Computed values

Within r2SCAN ΔSCF, the (Al_Si–S_O) defect complex in low quartz (silicon dioxide) (charge +3, atom: S with 2 O at 1.60 to 1.78 Å, part of the defect) (remark: such values missed their lab check, which had only other elements) is found to have a S 2p BE shift due to initial-state effects, relative to the S-on-O defect at q = 0 of 6.69 eV.